Task: estimate the rev-vdW-DF2 result for the band of the Si-O stretch of OH bonded to Si (mixed with the rock of CH3 bonded to Si; 2 modes per cell) at the reacting site after the step O-H* + SiMe3(NMe2) → O-SiMe3* + HNMe2 on OH-functionalized 4H-SiC(0001) with one group per top-layer Si atom (cell area 1.0 nm²) (remark: not checked against measurements; an idealized termination; the product may have lower forms).
Answer: infrared intensity (per cell, field normal to the surface) 20 km/mol

Task: estimate the HSE06 ΔSCF on r2SCAN geometries result for the Ga–Ca complex (Ga<sub>i</sub>–Ca<sub>Ga</sub>) in alpha-GaN (charge 0, atom: Ca with 4 N at 2.21 to 2.26 Å, part of the defect) (remark: such values missed their lab check, which had only other elements).
Answer: core-level Ca 2p binding-energy shift (relative to Ca on Ga's site at charge -1) 0.73 eV

Q: What does GGA-PBEsol give for Cl at an interstitial site in zinc-blende GaAs (q = +1) (remark: from a small supercell, whose images affect the defect strongly; rough, as an atom is too loosely held to be harmonic)?
A: The stretching force constant between Cl and As (the nearest As) is 7.9 eV/Å², the stretching force constant between Cl and Ga (the nearest Ga) is 6.1 eV/Å², the stretching force constant between Cl and As (the 2nd nearest As) is 2.5 eV/Å² and the stretching force constant between Cl and Ga (the 2nd to 3rd nearest Ga) is 1.1 eV/Å².

Task: estimate the r2SCAN+rVV10//rev-vdW-DF2 result for CH<sub>3</sub>(ads) on CoSi<sub>2</sub>(111) (Si-term., 3.6 CO/nm² preadsorbed) (surface cell area 1.12 nm²) (remark: the same calculation in rev-vdW-DF2 missed its lab check on clean surfaces).
Answer: adsorption energy (negative if bound) -2.39 eV and change in adsorption energy from the clean surface (positive if weaker) -0.05 eV

Task: estimate the binary-encounter-Bethe (BEB) theory on G0W0 levels//ωB97X-D3(BJ) result for gaseous ZnMe2(PH3) (name: dimethyl(phosphine)zinc) (remark: this method missed its lab check).
Answer: peak total electron-impact ionization cross section 14.9 Å²

Q: What does RPBE on r2SCAN geometries give for migration of the Ru vacancy in tetragonal Ru<sub>2</sub>Al<sub>3</sub> (I4/mmm) (self-diffusion, element-rich limits from the pure elements or the onset of spontaneous vacancy formation, other compounds neglected) (remark: the same calculation in r2SCAN missed its lab check; diffusion in real samples may be far faster)?
A: The activation energy of diffusion with equilibrium vacancies (Ru-rich) is 5.18 eV and the activation energy of diffusion with equilibrium vacancies (Al-rich) is 3.50 eV.

Q: What does HSE06 hybrid DFT give for Pt on Ga's site in zinc-blende GaP (F-43m) (charge +1, spin 1, about Cs symmetry, nucleus: P with 4 Ga at 2.35 to 2.36 Å, 5.96 Å from the atom with the most spin, mean of 2 alike) (remark: the ground state is unsure)?
A: The net spin on the atom (in its Voronoi cell) is 0.036 electrons, the net s spin on the atom (in its PAW sphere) is 0.002 electrons and the net p spin on the atom (in its PAW sphere) is 0.022 electrons.

Q: What does PBE0-D3(BJ)/SMD//B3LYP-D4 give for the aqueous cleavage of the Nb-O bond of NbO(OH)2-ONbO(OH)2 (a cluster model of Nb2O5) by H2O2 (keeping its O-O bond) (3 further explicit waters, etchant at 1 mol/L, an alternative to the lowest path found, a path on which the metal first binds the new group) (remark: this method missed its lab check; the metal has fewer neighbors than in many solids, so may react far more easily than its film; the metal may hold too few waters; ωB97M-V's barriers on metals are below measured ones; forms with a further bridge, which can be much lower, were left out)?
A: The Gibbs energy barrier at 25 °C (largest rise from the reactants or any minimum reached first) is 45.2 kJ/mol.

Q: What does HSE06-D3(BJ) on r2SCAN+rVV10 geometries give for an AbC AcB-stacked antiparallel heterobilayer of MgCl<sub>2</sub> on SnS<sub>2</sub> (site letters run upward, cations lowercase and anions uppercase, layers constrained to equal in-plane lattice constants) (remark: not checked against measurements)?
A: The electrostatic potential step (vacuum above minus below) is 65.5 mV.

Q: What does ωB97X-D3(BJ) give for the formation of RhH(SH)Cl3 from RhCl3 and H2S by gas-phase oxidative addition (remark: a species has a lower, rearranged form)?
A: The S-H distance (broken bond, in the product) is 2.69 Å, the S-H Mayer bond order (broken bond, in the product) is 0.00, the Rh-S distance (new bond in the product) is 2.31 Å, the Rh-S Mayer bond order (new bond in the product) is 0.74, the Rh-H distance (new bond in the product) is 1.48 Å and the Rh-H Mayer bond order (new bond in the product) is 0.92.

Q: What does r2SCAN+rVV10 give for a neutral Ca atom on Al's site in adsorbate-free AlN(10-10) (1.23 nm² surface cell) (remark: includes a rearrangement of the surface)?
A: The mean length of the Ca atom's bonds to the host (in the top atomic layer) is 2.39 Å, the mean length of the Ca atom's bonds to the host (in the second atomic layer) is 2.38 Å, the mean length of the Ca atom's bonds to the host (in the third atomic layer) is 2.38 Å and the mean length of the Ca atom's bonds to the host (in the fourth atomic layer) is 2.36 Å.

Q: What does RPBE on rescaled r2SCAN geometries give for the Ti-B pair (Ti on Ru's site and interstitial B) in Ru (P63/mmc) (96-site supercell) (remark: not checked against measurements; only an order of magnitude, with no vibrational entropy)?
A: The log10 of the equilibrium pairing constant (the pairs' concentration over the product of the lone atoms', all per host atom, in dilute solution at 100 °C) is 2.9 and the log10 of the equilibrium pairing constant (the pairs' concentration over the product of the lone atoms', all per host atom, in dilute solution at 400 °C) is 2.2.

Q: What does GGA-PBEsol give for Mg-doped rock-salt CaO (1 Mg replacing Ca in 16 formula units) (stress-free, space group Im-3m, pseudocubic axes a ≤ b ≤ c, single domain at 0 K and fixed strain) (remark: the same calculation in r2SCAN+rVV10 missed its lab check)?
A: The mean static permittivity is 17.4, the static permittivity along a is 17.4, the static permittivity along b is 17.4 and the static permittivity along c is 17.4.

Q: What does r2SCAN+rVV10 give for Nb/Ni(100), single adatom at a close-packed step (remark: the adatom is metastable, as it's lower once it enters or rearranges the surface)?
A: The energy at the step's foot relative to the terrace is -0.478 eV.

Q: What does r2SCAN with HSE06 band edges give for Ru on Y's site in cubic Y2O3 (Ia-3) (on the 8a site with 6 O neighbours at a mean 2.28 Å, in the growth that favours it most, with chemical potentials relative to the elements of 0 eV for Ru and -6.74 eV for Y) (remark: not converged with the cell's size; not checked against measurements)?
A: The formation energy with Fermi level at valence band top (charge +3) is -3.79 eV.

Q: What does detailed balance with unit sticking on RPBE//rev-vdW-DF2 give for Al(N(CH3)2)2Cp adsorbed on Al/Ru-terminated RuAl(110) (remark: the same calculation in rev-vdW-DF2 missed its lab check on binding energies; an adsorbate's ring lies on the surface, and has nearly left its metal)?
A: The log10 of the desorption rate constant in s⁻¹ (200 °C) is 7.4, the log10 of the desorption rate constant in s⁻¹ (300 °C) is 10.1 and the log10 of the desorption rate constant in s⁻¹ (400 °C) is 11.8.